First-principles data

DFT-PBEsol gives HgCs2Po2 (C2/m) (+0.5% uniaxial strain along [001]) a longest Po–X distance (X = first-shell neighbor) of 2.715 angstrom and an average strain perpendicular to the loading direction of -0.323 %.
r2SCAN+D3(BJ) predicts that PoCl (C2/m) (+1.5% biaxial strain in the (001) plane) has a longest Po–X distance (X = first-shell neighbor) of 3.684 angstrom and a (001) out-of-plane strain of -0.859 %.